Within WC, ZrCoAs [F-43m] is found to have a ΔE_f of -0.94 eV atom⁻¹.

Within MACE-MPA-0 (machine-learned potential), Sn5S4Se [Immm] is found to have a ΔE_f of -0.41 eV atom⁻¹.

AlB4Ir4Zn [C2/m] was studied in GGA-PBE (remark: doubtful: it includes the strain energy of another functional's geometry), where its ΔE_f equals -0.36 eV atom⁻¹.

Within optB88-vdW, an atomically thin sheet of HfSeTe (remark: doubtful: it includes the strain energy of another functional's geometry) is found to have a ΔE_f of -1.11 eV atom⁻¹.

Within GGA-PBE, N2OSiZr [Cc] is found to have a ΔE_f of -1.81 eV atom⁻¹.

titanium orthosilicate [P6_3] was studied in GGA-PBEsol, where its ΔE_f equals -2.96 eV atom⁻¹.

La2MnS6Ti [Fm-3m] was studied in GGA-PBEsol, where its ΔE_f equals -1.46 eV atom⁻¹.

Al2Co3Ti [P-3m1] was studied in GGA-PBEsol, where its ΔE_f equals -0.63 eV atom⁻¹.